Relaxed structures from a DFT study of one Cr atom on free-standing pristine monolayer 1H-MoS2, at 6% biaxial tension

They can include metastable forms and reference structures, such as a clean host or a free molecule. Learned potentials proposed many of the starting structures, and made any amorphous part.

A slab (CrMo27S54, net moment 4 μB), relaxed in r2SCAN+rVV10:
82
Lattice="15.1323 8.7367 0 -15.1323 8.7367 0 0 0 17" pbc="T T F"
S -1.718 0.993 6.4
S -3.398 3.902 6.393
S -0.038 3.902 6.399
S 3.341 3.886 6.42
S 6.72 3.905 6.399
S -8.441 6.814 6.424
S -5.074 6.812 6.396
S -1.71 6.811 6.389
S 1.656 6.798 6.395
S 5.025 6.799 6.394
S 8.393 6.812 6.388
S 11.755 6.815 6.395
S -6.731 9.727 6.401
S -3.377 9.722 6.388
S -0.022 9.71 6.389
S 3.342 9.704 6.393
S 6.704 9.712 6.389
S 10.059 9.723 6.389
S -5.051 12.638 6.392
S -1.694 12.633 6.395
S 1.659 12.613 6.402
S 5.023 12.614 6.403
S 8.376 12.635 6.397
S -0.014 15.548 6.421
S 1.652 0.987 6.458
S -10.1 9.722 6.458
S 3.343 15.534 6.46
Mo -0.071 1.982 7.908
Mo 3.345 1.98 7.94
Mo -5.073 4.869 7.893
Mo -1.719 4.878 7.893
Mo 1.648 4.869 7.903
Mo 5.031 4.873 7.903
Mo 8.403 4.879 7.892
Mo -10.09 7.767 7.949
Mo -6.74 7.782 7.905
Mo -3.385 7.783 7.89
Mo -0.027 7.775 7.889
Mo 3.342 7.768 7.892
Mo 6.709 7.775 7.889
Mo 10.067 7.783 7.889
Mo 13.421 7.786 7.904
Mo -8.379 10.719 7.907
Mo -5.045 10.696 7.892
Mo -1.698 10.687 7.889
Mo 1.657 10.668 7.893
Mo 5.027 10.669 7.894
Mo 8.38 10.688 7.89
Mo 11.729 10.697 7.893
Mo 3.34 13.546 7.909
Mo -3.375 13.606 7.892
Mo -0.023 13.591 7.904
Mo 6.704 13.594 7.906
Mo 1.639 16.498 7.941
S 1.59 1.023 9.443
S -3.4 3.903 9.392
S -0.052 3.921 9.398
S 3.341 3.925 9.412
S 6.733 3.925 9.396
S -8.403 6.793 9.419
S -5.06 6.809 9.394
S -1.711 6.815 9.39
S 1.653 6.809 9.392
S 5.029 6.811 9.393
S 8.394 6.816 9.389
S 11.742 6.811 9.392
S -6.707 9.731 9.397
S -3.373 9.721 9.39
S -0.025 9.707 9.39
S 3.342 9.701 9.391
S 6.708 9.708 9.39
S 10.055 9.721 9.39
S 13.391 9.732 9.399
S -10.038 9.763 9.446
S -5.05 12.64 9.39
S -1.704 12.624 9.393
S 1.648 12.591 9.398
S 5.032 12.591 9.399
S 8.386 12.625 9.394
S -0.048 15.528 9.413
S 3.339 15.462 9.447
Cr -11.792 8.752 10.612

A slab (CrMo27S54), relaxed in r2SCAN+rVV10:
82
Lattice="15.1323 8.7367 0 -15.1323 8.7367 0 0 0 17" pbc="T T F"
S -0.001 4.215 6.762
S -3.42 3.87 6.939
S 3.417 3.87 6.939
S -5.044 6.802 6.944
S 5.041 6.801 6.944
S -1.714 6.872 6.926
S 1.711 6.872 6.926
S -6.695 9.694 6.938
S 6.692 9.694 6.938
S -8.392 12.615 6.944
S 8.389 12.615 6.944
S -8.396 6.779 6.951
S 8.393 6.779 6.951
S -13.316 9.614 7.005
S 13.314 9.614 7.006
S -10.028 9.681 6.957
S -3.354 9.731 6.953
S -0.001 9.735 6.964
S 3.352 9.731 6.953
S 10.025 9.681 6.958
S -5.045 12.608 6.957
S -1.669 12.63 6.997
S 1.667 12.63 6.997
S 5.043 12.608 6.957
S -3.373 15.499 7.011
S 3.37 15.499 7.011
S -0.001 15.547 7.099
Mo -0.001 2.129 7.875
Mo -5.06 4.857 8.443
Mo -1.742 4.923 8.393
Mo 1.74 4.923 8.393
Mo 5.057 4.857 8.443
Mo -6.712 7.758 8.447
Mo -3.37 7.796 8.448
Mo -0.001 7.789 8.443
Mo 3.367 7.796 8.448
Mo 6.709 7.758 8.447
Mo -8.354 10.665 8.443
Mo 8.352 10.665 8.443
Mo -10.044 7.739 8.471
Mo 10.041 7.739 8.471
Mo -11.648 10.672 8.484
Mo -5.038 10.671 8.455
Mo -1.683 10.683 8.476
Mo 1.681 10.683 8.476
Mo 5.036 10.671 8.455
Mo 11.645 10.672 8.484
Mo -6.732 13.578 8.452
Mo -3.39 13.554 8.485
Mo -0.001 13.578 8.532
Mo 3.388 13.554 8.485
Mo 6.729 13.578 8.453
Mo -1.759 16.426 8.596
Mo 1.757 16.426 8.596
S -0.001 3.761 9.687
S -3.376 3.901 9.931
S 3.374 3.901 9.931
S -5.042 6.796 9.947
S -1.692 6.811 9.93
S 1.69 6.811 9.93
S 5.039 6.796 9.947
S -8.401 12.612 9.946
S 8.398 12.612 9.946
Cr -0.001 1.39 10.048
S -8.372 6.776 9.961
S 8.369 6.776 9.961
S -9.969 9.7 9.96
S -6.699 9.692 9.953
S -3.367 9.711 9.966
S -0.001 9.701 9.968
S 3.364 9.711 9.966
S 6.697 9.691 9.953
S 9.966 9.7 9.96
S -5.073 12.591 9.969
S -1.699 12.594 10
S 1.697 12.594 10
S 5.071 12.591 9.969
S -3.464 15.438 10.012
S 3.461 15.438 10.012
S -0.001 15.49 10.073
S -12.991 9.493 10.237
S 12.989 9.493 10.238

A slab (CrMo27S54), relaxed in r2SCAN+rVV10:
82
Lattice="15.1323 8.7367 0 -15.1323 8.7367 0 0 0 17" pbc="T T F"
S -0.004 4.133 6.922
S 11.562 6.675 6.918
S 3.577 15.403 6.921
S 1.63 0.943 7.031
S -1.609 1.033 7.041
S -3.355 3.905 6.995
S 3.336 3.889 7.003
S 6.683 3.859 6.994
S -8.329 6.756 6.986
S -5.022 6.8 6.99
S 5.014 6.79 6.991
S 8.329 6.761 6.99
S -1.696 6.882 6.987
S 1.686 6.883 6.986
S -10.097 9.682 7.003
S -6.746 9.684 6.99
S -3.38 9.733 6.99
S 3.378 9.725 6.99
S 6.739 9.68 6.99
S 10.091 9.694 6.999
S -0.003 9.751 6.992
S -5.114 12.57 6.99
S -1.693 12.629 6.998
S 1.703 12.616 6.994
S 5.112 12.565 6.987
S 8.443 12.596 6.992
S 0.088 15.566 7.04
Mo 3.358 1.94 8.494
Mo -3.379 1.967 8.494
Mo -0.008 2.368 8.494
Mo 8.35 4.821 8.496
Mo -5.023 4.861 8.494
Mo 5.012 4.852 8.496
Mo -1.685 4.962 8.495
Mo 1.664 4.968 8.495
Mo 13.046 7.532 8.503
Mo -9.999 7.695 8.494
Mo -6.695 7.748 8.495
Mo 6.687 7.745 8.496
Mo 9.995 7.715 8.498
Mo -3.369 7.808 8.495
Mo -0.003 7.831 8.495
Mo 3.362 7.802 8.495
Cr 15.094 8.715 8.492
Mo -8.425 10.652 8.495
Mo -5.082 10.655 8.496
Mo -1.698 10.701 8.495
Mo 1.698 10.694 8.494
Mo 5.078 10.653 8.495
Mo 8.418 10.653 8.495
Mo -3.454 13.536 8.497
Mo 3.454 13.534 8.494
Mo 0.012 13.565 8.493
Mo 6.779 13.556 8.495
Mo 2.046 16.283 8.492
S -1.618 1.022 9.946
S 0.075 15.562 9.945
S 1.625 0.941 9.959
S -3.355 3.904 9.994
S 3.335 3.889 9.987
S 6.682 3.858 9.997
S -8.33 6.755 10.004
S -5.022 6.8 10
S 5.013 6.79 10
S 8.327 6.761 10.003
S -1.696 6.882 10.002
S 1.685 6.883 10.004
S -10.098 9.681 9.987
S -6.746 9.684 10
S -3.38 9.733 10
S 3.377 9.726 10
S 6.739 9.681 10
S 10.091 9.696 9.993
S -0.002 9.751 9.997
S -5.114 12.568 10.003
S -1.691 12.628 9.992
S 1.702 12.617 9.993
S 5.111 12.565 10.002
S 8.442 12.597 9.997
S -0.005 4.133 10.067
S 11.558 6.673 10.082
S 3.575 15.404 10.066

A slab (CrMo27S54, net moment 2 μB), relaxed in r2SCAN+rVV10:
82
Lattice="15.1323 8.7367 0 -15.1323 8.7367 0 0 0 17" pbc="T T F"
S -1.684 1.294 6.913
S 11.489 6.632 6.912
S 0.279 15.372 6.912
S 1.72 0.994 7.048
S -3.397 3.966 7.047
S 0.031 3.967 7.046
S -11.682 6.782 7.046
S 8.317 6.782 7.046
S 10.047 9.731 7.049
S -5.101 12.55 7.046
S 1.736 12.55 7.046
S -1.683 12.573 7.048
S -6.732 3.898 7.053
S 3.367 3.898 7.053
S 6.703 3.871 7.053
S -8.384 6.787 7.051
S -5.051 6.82 7.051
S -1.682 6.819 7.053
S 1.686 6.82 7.051
S 5.019 6.787 7.051
S -10.073 9.705 7.053
S -6.746 9.69 7.051
S -3.375 9.695 7.053
S 0.009 9.695 7.052
S 3.381 9.69 7.051
S 6.708 9.705 7.052
S 5.064 12.608 7.053
Mo 13.45 7.766 7.504
Mo -3.421 2.039 8.529
Mo 0.056 2.039 8.528
Mo 3.381 1.953 8.548
Mo -13.34 7.767 8.529
Mo 9.974 7.767 8.528
Mo -1.682 10.656 8.548
Mo 8.386 10.689 8.548
Mo -3.419 13.492 8.529
Mo 0.054 13.492 8.528
Mo 8.37 4.833 8.551
Mo -8.398 4.853 8.557
Mo -5.06 4.898 8.555
Mo -1.683 4.895 8.551
Mo 1.695 4.898 8.555
Mo 5.033 4.853 8.557
Mo -10.044 7.757 8.555
Mo -6.727 7.766 8.56
Mo -3.369 7.775 8.557
Mo 0.004 7.775 8.557
Mo 3.362 7.766 8.56
Mo 6.679 7.757 8.555
Mo -5.076 10.643 8.555
Mo 1.711 10.643 8.554
Mo -8.413 10.67 8.557
Mo 5.048 10.67 8.557
Mo 3.397 13.57 8.551
Cr 13.45 7.766 9.513
S 1.704 0.984 10.022
S -3.389 3.941 10.047
S 0.023 3.941 10.047
S -11.708 6.788 10.047
S 8.343 6.788 10.047
S 10.063 9.721 10.023
S -5.083 12.57 10.047
S -1.683 12.592 10.022
S 1.718 12.57 10.046
S -1.681 1.189 10.088
S -6.729 3.891 10.055
S 3.364 3.891 10.055
S 6.708 3.874 10.058
S 11.579 6.687 10.088
S -8.389 6.787 10.065
S -5.048 6.816 10.065
S -1.683 6.814 10.058
S 1.683 6.817 10.065
S 5.024 6.787 10.065
S -10.081 9.705 10.055
S -6.744 9.695 10.065
S -3.37 9.702 10.055
S 0.005 9.702 10.055
S 3.379 9.695 10.065
S 6.716 9.705 10.055
S 5.059 12.61 10.058
S 0.187 15.422 10.088

A slab (CrMo27S54, net moment 4 μB), relaxed in r2SCAN+rVV10:
82
Lattice="15.1323 8.7367 0 -15.1323 8.7367 0 0 0 17" pbc="T T F"
S -3.381 3.883 6.348
S 3.379 3.882 6.348
S -8.413 6.786 6.341
S -5.053 6.79 6.343
S -1.692 6.788 6.346
S 1.69 6.79 6.343
S 5.051 6.789 6.342
S 8.409 6.787 6.339
S -10.08 9.702 6.345
S -6.725 9.698 6.337
S -3.366 9.697 6.337
S -0.001 9.691 6.341
S 3.363 9.698 6.337
S 6.721 9.697 6.336
S 10.076 9.702 6.341
S -8.4 12.613 6.341
S -5.045 12.606 6.336
S -1.683 12.599 6.342
S 1.68 12.599 6.343
S 5.043 12.606 6.338
S 8.398 12.614 6.342
S -3.363 15.51 6.343
S 0 15.5 6.349
S 3.361 15.509 6.344
S 0.001 3.883 6.38
S -13.442 9.69 6.381
S 13.441 9.692 6.379
Mo -5.06 4.852 7.846
Mo 5.059 4.851 7.846
Mo -10.09 7.753 7.841
Mo -6.731 7.76 7.838
Mo -3.371 7.765 7.84
Mo 0.001 7.755 7.841
Mo 3.369 7.765 7.84
Mo 6.727 7.759 7.837
Mo 10.085 7.756 7.839
Mo -8.395 10.669 7.84
Mo -5.045 10.668 7.836
Mo -1.685 10.661 7.838
Mo 1.682 10.662 7.839
Mo 5.043 10.667 7.836
Mo 8.393 10.669 7.839
Mo 11.73 10.685 7.848
Mo -6.72 13.581 7.837
Mo -3.369 13.567 7.839
Mo -0.002 13.561 7.847
Mo 3.367 13.568 7.841
Mo 6.719 13.58 7.838
Mo -1.683 16.452 7.85
Mo 0 1.931 7.858
Mo -1.715 4.862 7.852
Mo 1.714 4.867 7.851
Mo -11.736 10.686 7.851
Mo 1.684 16.451 7.853
S -3.39 3.885 9.345
S 3.388 3.888 9.346
S -8.41 6.785 9.337
S -5.055 6.796 9.339
S -1.695 6.804 9.339
S 1.693 6.805 9.341
S 5.054 6.795 9.338
S 8.408 6.786 9.335
S -10.066 9.698 9.339
S -6.722 9.699 9.338
S -3.369 9.7 9.338
S -0.001 9.694 9.337
S 3.365 9.7 9.338
S 6.719 9.697 9.337
S 10.062 9.697 9.339
S -8.392 12.612 9.338
S -5.046 12.604 9.337
S -1.688 12.594 9.339
S 1.684 12.594 9.34
S 5.045 12.602 9.338
S 8.391 12.612 9.338
S -3.375 15.5 9.337
S -0.001 15.491 9.346
S 3.373 15.499 9.342
S 0 3.93 9.364
S -13.4 9.67 9.364
S 13.399 9.667 9.359
Cr -0.005 1.928 10.664

A slab (CrMo27S54, net moment 4 μB), relaxed in r2SCAN+rVV10:
82
Lattice="15.1323 8.7367 0 -15.1323 8.7367 0 0 0 17" pbc="T T F"
Cr 15.12 8.73 6.386
S 1.741 1.008 7.555
S -3.403 3.905 7.603
S -0.01 3.909 7.589
S 3.382 3.908 7.605
S 6.732 3.886 7.612
S -8.411 6.792 7.609
S -5.062 6.799 7.613
S -1.698 6.793 7.61
S 1.677 6.794 7.609
S 5.043 6.799 7.613
S 8.391 6.794 7.61
S 11.733 6.774 7.589
S -10.059 9.714 7.605
S -6.724 9.705 7.613
S -3.376 9.69 7.613
S -0.01 9.684 7.612
S 3.356 9.691 7.613
S 6.704 9.704 7.613
S 10.04 9.715 7.603
S 13.372 9.743 7.558
S -5.055 12.607 7.609
S -1.703 12.574 7.606
S 1.681 12.574 7.605
S 5.035 12.608 7.609
S 8.381 12.623 7.611
S -0.011 15.444 7.557
S 3.378 15.512 7.584
Mo -0.007 1.962 9.061
Mo 3.401 1.965 9.094
Mo -5.07 4.861 9.109
Mo -1.703 4.852 9.098
Mo 1.68 4.856 9.098
Mo 5.051 4.862 9.11
Mo 8.406 4.853 9.111
Mo -10.091 7.765 9.097
Mo -6.737 7.766 9.113
Mo -3.378 7.758 9.113
Mo -0.009 7.75 9.111
Mo 3.357 7.758 9.113
Mo 6.716 7.766 9.114
Mo 10.07 7.769 9.099
Mo -8.397 10.68 9.109
Mo -5.05 10.67 9.114
Mo -1.695 10.651 9.11
Mo 1.675 10.652 9.11
Mo 5.029 10.671 9.113
Mo 8.378 10.681 9.109
Mo 11.711 10.701 9.093
Mo -0.011 13.528 9.095
Mo -3.375 13.574 9.099
Mo 3.353 13.577 9.097
Mo 6.708 13.589 9.11
Mo -1.712 16.482 9.061
Mo 1.691 16.486 9.053
S 1.681 0.969 10.543
S 13.433 9.707 10.543
S -0.008 15.517 10.543
S -3.389 3.885 10.602
S -0.01 3.869 10.582
S 3.368 3.888 10.601
S 6.73 3.885 10.61
S -8.425 6.796 10.606
S -5.062 6.794 10.613
S -1.695 6.78 10.607
S 1.674 6.781 10.608
S 5.042 6.795 10.614
S 8.404 6.798 10.607
S 11.768 6.795 10.582
S -10.083 9.711 10.601
S -6.729 9.705 10.614
S -3.374 9.693 10.614
S -0.009 9.686 10.61
S 3.353 9.694 10.614
S 6.708 9.706 10.613
S 10.064 9.713 10.602
S -5.045 12.616 10.608
S -1.693 12.595 10.602
S 1.672 12.596 10.601
S 5.025 12.618 10.606
S 8.383 12.622 10.61
S 3.341 15.534 10.579

A slab (CrMo27S54, net moment 4 μB), relaxed in r2SCAN+rVV10:
82
Lattice="15.1323 8.7367 0 -15.1323 8.7367 0 0 0 17" pbc="T T F"
S -3.393 3.884 6.401
S -0.013 3.866 6.422
S 3.365 3.886 6.401
S 6.726 3.883 6.393
S -8.427 6.794 6.397
S -5.065 6.793 6.39
S -1.698 6.778 6.397
S 1.67 6.779 6.396
S 5.038 6.793 6.389
S 8.4 6.796 6.396
S 11.763 6.792 6.42
S -10.085 9.709 6.401
S -6.732 9.704 6.389
S -3.376 9.691 6.389
S -0.013 9.684 6.393
S 3.35 9.692 6.389
S 6.704 9.704 6.39
S 10.059 9.711 6.4
S -5.049 12.614 6.395
S -1.697 12.593 6.4
S 1.669 12.594 6.402
S 5.022 12.616 6.397
S 8.38 12.621 6.393
S 3.338 15.531 6.423
S -13.455 9.703 6.459
S 13.429 9.705 6.459
S -0.011 15.515 6.458
Mo -0.01 1.959 7.942
Mo 3.398 1.963 7.908
Mo -1.706 4.849 7.905
Mo -5.074 4.859 7.894
Mo 1.676 4.853 7.905
Mo 5.048 4.86 7.893
Mo 8.402 4.851 7.892
Mo -0.013 7.748 7.893
Mo -10.094 7.763 7.905
Mo -6.74 7.764 7.89
Mo -3.381 7.756 7.89
Mo 3.354 7.756 7.89
Mo 6.712 7.764 7.89
Mo 10.066 7.767 7.903
Mo -1.698 10.649 7.893
Mo 1.672 10.65 7.894
Mo -8.4 10.678 7.893
Mo -5.053 10.669 7.89
Mo 5.026 10.669 7.89
Mo 8.374 10.679 7.894
Mo 11.706 10.7 7.909
Mo -0.014 13.526 7.908
Mo -3.378 13.572 7.904
Mo 3.35 13.575 7.905
Mo 6.705 13.587 7.893
Mo -1.716 16.48 7.94
Mo 1.689 16.483 7.947
S 1.739 1.005 9.446
S -3.407 3.902 9.4
S -0.013 3.905 9.415
S 3.378 3.905 9.397
S 6.728 3.884 9.391
S -8.415 6.79 9.394
S -5.066 6.797 9.391
S -1.701 6.791 9.394
S 1.674 6.792 9.395
S 5.039 6.797 9.39
S 8.388 6.792 9.392
S 11.73 6.773 9.413
S -10.062 9.712 9.397
S -6.728 9.703 9.39
S -3.38 9.689 9.39
S -0.013 9.682 9.391
S 3.353 9.689 9.391
S 6.701 9.702 9.39
S 10.036 9.713 9.399
S 13.367 9.74 9.444
S -5.058 12.606 9.393
S -1.706 12.573 9.397
S 1.677 12.572 9.397
S 5.032 12.606 9.394
S 8.378 12.621 9.392
S -0.014 15.442 9.445
S 3.375 15.51 9.418
Cr 15.116 8.73 10.611
